DFT results

YPdGe2 [P21/m], (010) facet, 8.5 Å film
functional: optPBE-vdW
density of states within about 0.2 eV of the Fermi level: 0.495 states/eV per atom

VPt3Se5Te3 [P3m1]
functional: r2SCAN
density of states within about 0.4 eV of the Fermi level: 0.341 states/eV per atom
spin polarisation near the Fermi level: 49.94 %
largest spin moment on one atom: 1.914 μB

NbMnPd14 [P4/mmm], neutral missing palladium atom (site 3 of 5), 32-atom cell
functional: r2SCAN
density of states within about 0.4 eV of the Fermi level: 0.938 states/eV per atom
spin polarisation near the Fermi level: -7.17 %
net spin moment of the cell: 10.05 μB
largest spin moment on one atom: 4.280 μB

BaSr2Zn4 [Immm], (100) facet, 8.8 Å film
functional: PBEsol
work function: 2.87 eV